First-principles data

* BaMg2Sn2(100) surface [P4/nmm], film 9.7 angstroms in thickness: DFT-r2SCAN avg. NN distance rNN 3.019 Å, film thickness measured between the outermost atomic centers 7.956 Å, shortest interatomic distance 2.775 Å
* Sc2PBi(11-20) surface [R3m], film 3.7 angstroms in thickness: DFT-r2SCAN avg. NN distance rNN 2.587 Å, film thickness measured between the outermost atomic centers 3.176 Å, shortest interatomic distance 2.467 Å
* Au5Ag2(001) surface [C2/c], film 11.2 angstroms in thickness: DFT-r2SCAN avg. NN distance rNN 2.814 Å, film thickness measured between the outermost atomic centers 10.29 Å, shortest interatomic distance 2.756 Å
* Ru2NiAl2(110) surface [I4mm], film 6.2 angstroms in thickness: DFT-r2SCAN avg. NN distance rNN 2.478 Å, film thickness measured between the outermost atomic centers 4.337 Å, shortest interatomic distance 2.384 Å
* YRu2CP [Cmcm], (100) surface, 3.7 Å film: DFT-r2SCAN avg. NN distance rNN 2.082 Å, film thickness measured between the outermost atomic centers 2.374 Å, shortest interatomic distance 1.840 Å
* MnCo5(110) surface [P4/mmm], film 10.3 angstroms in thickness: DFT-PBEsol (remark: doubtful) avg. NN distance rNN 2.408 Å, film thickness measured between the outermost atomic centers 8.962 Å, shortest interatomic distance 2.381 Å
* Cu5Al [P-62m], (10-10) surface, 3.8 Å film: DFT-r2SCAN avg. NN distance rNN 2.446 Å, film thickness measured between the outermost atomic centers 2.419 Å, shortest interatomic distance 2.416 Å
* Ta2AlC MAX phase(11-20) surface [P6_3/mmc], film 7.7 angstroms in thickness: DFT-r2SCAN avg. NN distance rNN 2.285 Å, film thickness measured between the outermost atomic centers 6.149 Å, shortest interatomic distance 2.063 Å
* TlIO4 [I41/a], (100) surface, 8.8 Å film: DFT-HSE06 avg. NN distance rNN 1.923 Å, film thickness measured between the outermost atomic centers 8.397 Å, shortest interatomic distance 1.748 Å
* BaRhTeO6, (11-20) film, ~8 Å thick, indexed on the ordered crystal's axes, outermost O replaced by S: DFT-PBEsol avg. NN distance rNN 2.071 Å, distance between the outermost atomic planes 8.532 Å, distance from a substituted site to the nearest host atom in the film 2.201 Å
* cesium ozonide(001) surface [P2_1/c], film 7.7 angstroms in thickness: DFT-PBEsol avg. NN distance rNN 1.755 Å, film thickness measured between the outermost atomic centers 6.234 Å, shortest interatomic distance 1.316 Å
* FeIr2Ni8 [C2/m], (110) surface, 3.4 Å film: DFT-PBEsol avg. NN distance rNN 2.379 Å, film thickness measured between the outermost atomic centers 2.754 Å, shortest interatomic distance 2.342 Å
* YNi2Cu(11-20) surface [R-3m], film 4.0 angstroms in thickness: DFT-r2SCAN avg. NN distance rNN 2.439 Å, film thickness measured between the outermost atomic centers 2.224 Å, shortest interatomic distance 2.367 Å
* RuPt2Ni2Al5(110) surface [P4mm], film 8.5 angstroms in thickness: DFT-r2SCAN avg. NN distance rNN 2.494 Å, film thickness measured between the outermost atomic centers 6.475 Å, shortest interatomic distance 2.361 Å
* Sc3RuPt2 [P-3m1], (10-10) surface, 11.8 Å film: DFT-r2SCAN avg. NN distance rNN 2.703 Å, film thickness measured between the outermost atomic centers 10.52 Å, shortest interatomic distance 2.586 Å
* Ti4Co5Ag [P4/mmm], (110) surface, 6.3 Å film: DFT-r2SCAN avg. NN distance rNN 2.425 Å, film thickness measured between the outermost atomic centers 4.307 Å, shortest interatomic distance 2.263 Å
* Pd4AgSn(100) surface [C2/m], film 4.2 angstroms in thickness: DFT-r2SCAN avg. NN distance rNN 2.702 Å, film thickness measured between the outermost atomic centers 2.668 Å, shortest interatomic distance 2.668 Å
* In2Al3P5 [C2], (100) surface, 17.8 Å film: DFT-PBEsol avg. NN distance rNN 2.398 Å, film thickness measured between the outermost atomic centers 16.78 Å, shortest interatomic distance 2.285 Å
* NiAgCu3 [R3m], (11-20) surface, 5.2 Å film: DFT-r2SCAN avg. NN distance rNN 2.434 Å, film thickness measured between the outermost atomic centers 4.411 Å, shortest interatomic distance 2.328 Å
* NaNiO2 [P21/c], (110) surface, 11.7 Å film: DFT-HSE06 avg. NN distance rNN 1.965 Å, film thickness measured between the outermost atomic centers 11.00 Å, shortest interatomic distance 1.830 Å
* RhPtNi2 [I-4m2], (100) surface, 5.5 Å film: DFT-r2SCAN avg. NN distance rNN 2.544 Å, film thickness measured between the outermost atomic centers 3.624 Å, shortest interatomic distance 2.524 Å
* indium(III) bromide [C2/m], sheet, 3-layer: HSE06+D3 avg. NN distance rNN 2.689 Å, distance between the outermost atomic planes 16.23 Å, mean interlayer distance 6.563 Å
* Pt3Sb2(110) surface [Ibam], film 16.7 angstroms in thickness: DFT-r2SCAN avg. NN distance rNN 2.600 Å, film thickness measured between the outermost atomic centers 15.84 Å, shortest interatomic distance 2.554 Å
* CaLa2O2, (101) film, ~12 Å thick, indexed on the ordered crystal's axes, outermost La replaced by Pr: DFT-PBEsol avg. NN distance rNN 2.573 Å, distance between the outermost atomic planes 10.22 Å, distance from a substituted site to the nearest host atom in the film 2.201 Å